Calculated properties

Formula & Space group & Case & Theory & Remark & Result \\
\hline
gaseous In(OH)3⁻ & - & doublet, anion of: trihydroxoindium & ωB97X-D3(BJ) & - & In-O distance (center to ligand) 2.083 Å; O-In-O angle 105 degrees \\
fifth transition state in the aqueous oxidation of the Si-Sn bond of SiF3-SnH3 (a cluster model of SiGeSn) by HO2⁻ & - & 3 further explicit waters, etchant at 1 mol/L, multistep oxidation; at this point: H transfer & ωB97M-V/SMD//B3LYP-D4 & - & intrinsic atomic orbital charge on the central Si 2.02 e; intrinsic atomic orbital charge on the leaving Sn -0.18 e \\
bare C54-TiSi2(001) & - & bis(cyclopentadienyl)dimethylhafnium adsorbed, 1.57 nm² cell & r2SCAN+rVV10 & not checked against measurements; a lower, reacted state exists; the slab has a lower form & molecular adsorption energy (negative if bound) -1.44 eV \\
amorphous In-Ga-Zn oxide (In:Ga:Zn = 2:2:1) & - & O atom (bonded to 2 In and 2 Zn; 2.95 Å from the defect) at interstitial H (charge +1; as a hydroxyl; nearest metals Ga at 2.3 Å, Ga at 2.5 Å, Ga at 2.5 Å, In at 2.6 Å and Zn at 3.0 Å) & r²SCAN & such values missed their lab check; a learned potential made the glass & quadrupole coupling C_Q of ¹⁷O -2.67 MHz; field-gradient asymmetry η 0.34 \\
gas-phase reaction RhH(PF3)4 → RhH(PF3)3 + PF3 & - & - & PBE0-D3(BJ) & not checked against measurements & bond dissociation enthalpy at 298 K 134.6 kJ/mol; reaction entropy at 298 K and 1 bar 205 J/(mol K) \\
amorphous organosilicate dielectric (SiCOH) averaging 0.67 methyl groups per silicon atom (simulated as Si$_{27}$C$_{18}$O$_{45}$H$_{54}$) & - & reaction Si-CH3 + HF → Si-F + CH4 of one molecule with one Si-CH3 bond, one typical bond, r = 1.83 Å, θ(Si–C–X) = 108°/111°/113°, nearest neighbors of attacked Si: 3 O and 1 C, of leaving C: 3 H and 1 Si & PBE0-D3(BJ) on r2SCAN+rVV10 geometries & not checked against measurements; the glass is a bond-switching model & energy of the molecule beside the bond before it reacts (relative to the free gas and the empty glass) -0.31 eV \\
gas-phase reaction InCl(OiPr)2 → InCl(OiPr) + OiPr & - & - & a collision-limit estimate on ωB97M-V//PBE0-D3(BJ) & not checked against measurements & log10 of an upper bound on the high-pressure rate constant in s⁻¹ (200 °C) -12.5; log10 of an upper bound on the high-pressure rate constant in s⁻¹ (300 °C) -6.7; log10 of an upper bound on the high-pressure rate constant in s⁻¹ (400 °C) -2.7 \\
reaction Co(tmeda)Cl* + Al(CH3)2Cl2* → Co(tmeda)(CH3)Cl* + Al(CH3)Cl2* on Al/Co-terminated CoAl(110) & - & tmeda: tetramethylethylenediamine & rev-vdW-DF2 & this method missed its lab check; a bond is so stretched that an adsorbate may be little more than its pieces; a pose with a barely broken bond is lower; the barrier may be far too high, as the path may not begin at the reactant's lowest pose; only an estimate, as no saddle converged & activation barrier from the separately adsorbed reactants 2.84 eV \\
amorphous gallium-zinc oxide (2:1 Ga:Zn) & - & Ga atom (bonded to 4 O at 1.83 to 1.89 Å), pristine structure from quench run 2 & r²SCAN & such values missed their lab check; a learned potential made the glass & quadrupole coupling C_Q of ⁷¹Ga -13.8 MHz; field-gradient asymmetry η 0.38 \\
amorphous InGaZnO4 & - & O atom (bonded to 3 Ga; to 1 In and 3 Ga without the defect; 2.79 Å from the defect) at an O vacancy (charge +2; the missing O was bonded to 1 In, 1 Ga and 1 Zn; nearest metals Ga at 2.3 Å, In at 2.5 Å, Zn at 2.7 Å, Ga at 2.7 Å and Ga at 3.2 Å) & r²SCAN & not checked against measurements; a learned potential made the glass; without the cell's charged background, about 0.2 eV higher per unit of positive charge; with the core hole its sign may differ & initial-state O 1s binding-energy shift (relative to its element's mean in the defect-free film) 0.42 eV; initial-state O 1s binding-energy shift (relative to the same atom without the defect) 0.23 eV \\
gaseous RuHCl2⁺ & - & triplet, cation of: dichlorohydridoruthenium & r2SCAN-D4//ωB97X-D3(BJ) & the singlet is spin-contaminated, so the true gap is probably about twice this & electronic energy of the singlet relative to the triplet 0.30 eV \\
bare (100) face of TiN & - & reaction MeSH → SMe* + H* (by S-H scission, with the H going to the surface's N; MeSH = methanethiol), 1.16 nm² supercell & r2SCAN+rVV10 & this method missed its lab check on barriers & activation barrier (from the adsorbed state) 0.30 eV; transition-state energy (relative to the separated reactants) -0.50 eV \\
gas-phase dissociation Me-amd⁺ (rearranged) → CH3NC(CH3)NCH2 + H⁺ & - & parent molecule: the neutral radical of the N,N'-dimethylacetamidinato ligand & ωB97M-V//ωB97X-D3(BJ) & not checked against measurements & dissociation energy at 0 K 7.00 eV \\
(2×1) Ge(100) with Cl on every dimer atom, one each & - & etch step H(g) → H (on its neighbour Ge), with the surface's Ge-Ge parted (the first reaction of H• near the Ge-Ge back bond of (*Ge)2GeCl2; once the site has reacted with 1 Cl2), 1.28 nm² surface cell & r2SCAN+rVV10 & includes the strain of a crowded layer; the saddle may be that of another motion & zero-point correction to the activation barrier (from the adsorbed state) 0.01 eV; zero-point correction to the transition-state energy (relative to the separated reactants) 0.04 eV \\
amorphous Al$_{2}$O$_{3}$ with 7.2 OH/nm² & - & reaction [C8H17S]* + Mo(CO)6 → [C8H17S]Mo(CO)5* + CO at a full inhibitor layer of 1-octanethiol (bound by OctSH + OH* → C8H17S* + H2O; 4.5 per nm²), 1.11 nm² surface unit cell, gas-phase pressure of 10 Pa & transition-state theory on r2SCAN+rVV10 & not checked against measurements; a higher saddle may lie on the way; an unconfirmed saddle; one patch of a glass that a learned potential made; the slab has a lower form; with estimated vibrations & Arrhenius activation energy of the reaction from the adsorbed state (250 °C) 2.48 eV; log10 of the prefactor of the reaction from the adsorbed state in s⁻¹ (250 °C) 12.3; log10 of the rate constant of the reaction from the adsorbed state in s⁻¹ (250 °C) -11.7; log10 of the reverse rate constant in s⁻¹ (250 °C) 12.6; log10 of the reaction probability per collision (250 °C) -24.9 \\
amorphous indium-zinc oxide (1:5 In:Zn) & - & metal with the most spin at interstitial H (charge 0; with a neutral H atom or a hole on O) & HSE06 on r2SCAN geometries & a learned potential made the glass; the isotropic part lacks core polarization; such forms are almost never the stable ones; some sites aren't minima in HSE06; some sites ionize in HSE06 & isotropic ⁶⁷Zn hyperfine coupling (mean over 10 sites where that is Zn) -39.0 MHz; isotropic ⁶⁷Zn hyperfine coupling (lowest of 10 sites where that is Zn) -58.0 MHz; isotropic ⁶⁷Zn hyperfine coupling (highest of 10 sites where that is Zn) 5.0 MHz; scatter (1σ) of the isotropic ⁶⁷Zn hyperfine coupling (over 10 sites where that is Zn) 22 MHz \\
freestanding (11-20)-oriented film of wurtzite GaN (P63mc, 10 cation layers thick) & - & 1 NH$_{3}$ adsorbed on each surface per 29 Å² cell & r2SCAN+rVV10 & not checked against measurements & mean bond length in cation layer 1 (counted from the surface, mean of both faces) 1.905 Å; mean bond length in cation layer 2 (counted from the surface, mean of both faces) 1.945 Å; mean bond length in cation layer 3 (counted from the surface, mean of both faces) 1.951 Å; mean bond length in cation layer 4 (counted from the surface, mean of both faces) 1.948 Å; mean bond length in cation layer 5 (counted from the surface, mean of both faces) 1.948 Å \\
gas-phase ion-pair formation e⁻ + Ir(MeCp)(C4H6) → Ir(MeCp)⁻ + 1,3-C4H6⁺ + e⁻ & - & ligand: butadiene & B2GP-PLYP-D3(BJ)//ωB97X-D3(BJ) & not checked against measurements & thermochemical threshold energy at 0 K 12.77 eV \\
a-In–Ga–Zn–O with cation ratio In:Ga:Zn = 1:1:2 & - & O atom (bonded to 1 In, 1 Ga and 2 Zn; to 1 In, 2 Ga and 1 Zn without the defect; 3.96 Å from the defect) at interstitial H (charge -1; as a hydroxyl; nearest metals Zn at 2.4 Å, Zn at 2.5 Å, In at 2.7 Å, Zn at 2.8 Å and Zn at 3.3 Å) & r²SCAN & not checked against measurements; a learned potential made the glass; metals trap two of the electrons, and in HSE06 such forms are almost never as stable as charge +1; includes a lasting rearrangement of the glass; without the cell's charged background, about 0.2 eV higher per unit of positive charge; with the core hole its sign may differ & initial-state O 1s binding-energy shift (relative to its element's mean in the defect-free film) 0.04 eV; initial-state O 1s binding-energy shift (relative to the same atom without the defect) 0.00 eV \\
wurtzite AlN with In on 25% of the cation sites, with the dopants filling adjacent basal planes in turn & - & stress-free, Al36In12N48 cell, single domain & r2SCAN+rVV10 & this method missed its lab check & piezoelectric constant d33 4.3 pm/V; piezoelectric constant d31 -2.1 pm/V; piezoelectric constant d15 -5.2 pm/V; piezoelectric constant d33,f of a clamped film (along c) 3.12 pm/V \\
bare NiSi(010), in the setting Pnma, whose b is the shortest axis & - & C atom (in C3H9Si; bonded to 3 H and Si; one of 3 alike) of reacted SiMe3Cl (split into C3H9Si (on Si) and Cl (on Si)), coverage 0.89 per nm² & r2SCAN ΔSCF on r2SCAN+rVV10 geometries & its lab check passed, but had no case like this; the thin slab distorts; the surface is metastable, as it has a lower form; other products may be lower & core-level C 1s binding energy (from the Fermi level, calibrated to one measured line) 283.61 eV \\
β-Si3N4 & P63/m & Fe on Si's site & r²SCAN & - & distance from the Fe atom to its nearest neighbour, N (charge 0) 1.82 Å; displacement of the Fe atom from the lattice site (charge 0) 0.02 Å; distance from the Fe atom to its nearest neighbour, N (charge -1) 1.89 Å; displacement of the Fe atom from the lattice site (charge -1) 0.05 Å; distance from the Fe atom to its nearest neighbour, N (charge -2) 1.94 Å; displacement of the Fe atom from the lattice site (charge -2) 0.09 Å \\
monoclinic ZrO$_{2}$ & - & Sc-for-Zr substitution (Sc$_{Zr}$), charge -1, atom: Zr with 7 O at 2.01 to 2.30 Å, 3.9 Å from the defect & r2SCAN ΔSCF & such values missed their lab check, which had only other elements & core-level Zr 3d binding-energy shift (relative to the perfect crystal) -0.25 eV; initial-state part of the Zr 3d shift (relative to the perfect crystal) -0.25 eV; final-state (screening) part of the Zr 3d shift (relative to the perfect crystal) 0.00 eV \\
the reaction CH3CH* → CH2CH* + H* on Mo/Si-terminated tetragonal MoSi2(110) & - & - & rev-vdW-DF2 & this method missed its lab check & activation barrier from the adsorbed reactant 0.56 eV \\